{"formula": "lithium stannate(100) surface", "sg": "Cmc21", "case": "10.1 Å film", "xc": "optB88-vdW", "CBM depth below vacuum [eV]": 3.89}
{"formula": "GaCo5BC", "sg": "Imm2", "xc": "HSEsol", "remark": "doubtful: it relaxed to a cell whose proportions differ from the given one's by over 8%", "average volume per atom [Å³/atom]": 9.8}
{"formula": "MnCaAsH(100) surface", "sg": "P4/nmm", "case": "3.8 Å film", "xc": "mBEEF", "work function Φ [eV]": 3.57}
{"formula": "SnHfSe2Te2(100) surface", "sg": "C2/m", "case": "12.4 Å film", "xc": "GGA-PBEsol", "average nearest-neighbor distance [Å]": 2.772, "slab thickness between the outermost nuclei [Å]": 10.00, "minimum interatomic distance [Å]": 2.652}
{"formula": "GaGe2Sb(110) surface", "sg": "I-42d", "case": "10.4 Å film", "xc": "v2-sregTM", "work function Φ [eV]": 4.47}
{"formula": "PtCo2Fe", "sg": "P4mm", "case": "neutral C interstitial defect, 32-atom cell, from the pure elements", "xc": "r2SCAN meta-GGA", "remark": "doubtful: it includes the strain energy of another functional's geometry", "defect formation energy [eV]": 1.68}
{"formula": "AgPdSc(010) surface", "sg": "Cmcm", "case": "13.7 Å film", "xc": "vdW-DF-cx", "computed band gap [eV]": 0.00}
{"formula": "Ni3Co2V", "sg": "Cm", "xc": "r2SCAN meta-GGA", "remark": "doubtful", "magnetic moment per atom [μB/atom]": 0.48}
{"formula": "Ba3Mn2CoO9", "sg": "R3m", "xc": "GGA-PBEsol", "electronic density of states near the Fermi level (within about 0.4 eV) [states/eV per atom]": 0.398, "spin polarization P close to the Fermi level [%]": -39.66, "largest local magnetic moment (spin contribution) [Bohr magnetons]": 2.307}
{"formula": "In3Ga3As2Sb4", "sg": "P3m1", "case": "neutral In vacancy (site 1 of 3), 36-atom cell", "xc": "r2SCAN meta-GGA", "average outward breathing displacement of the defect's nearest neighbours [Å]": -0.511, "largest atomic shift in the host crystal [Å]": 0.587}
{"formula": "Ga4CaO7", "sg": "C2/c", "case": "In substitutional on Ga (site 2 of 2), 1 in 8", "xc": "MACE-MPA-0+D3(BJ) (machine-learned potential)", "substitutional energy [eV]": 1.41}
{"formula": "RhCaSiN", "sg": "P4/nmm", "xc": "rVV10", "electronic density of states near the Fermi level (within about 0.2 eV) [states/eV per atom]": 0.175}